Simulation summary

RbInSnCl4 (I4mm) | r2SCAN+rVV10 | nearest neighbours (Sn–Cl): 2.63 Å | nearest neighbours (In–Cl): 2.68 Å | nearest neighbours (Rb–Cl): 3.19 Å
filled skutterudite Fe4LaSb12 | r2SCAN meta-GGA | nearest neighbours (Fe–Sb): 2.56 Å | nearest neighbours (La–Sb): 3.42 Å
Ga2LaY (Amm2, #38) | r2SCAN meta-GGA | nearest neighbours (Ga–Ga): 2.62 Å | nearest neighbours (Y–Ga): 3.12 Å | nearest neighbours (La–Ga): 3.17 Å
C12H12CdN12 (P-1, #2) | r2SCAN+rVV10 | nearest neighbours (C–H): 1.08 Å | nearest neighbours (C–N): 1.17 Å | nearest neighbours (Cd–N): 2.30 Å